{"formula": "hexagonal InSc3", "case": "(0001) surface", "xc": "r2SCAN meta-GGA", "E_vac − EF [eV]": 3.80}
{"formula": "LaPd2B2C", "sg": "I4/mmm", "case": "(213) surface", "xc": "r2SCAN meta-GGA", "E_vac − EF [eV]": 3.35}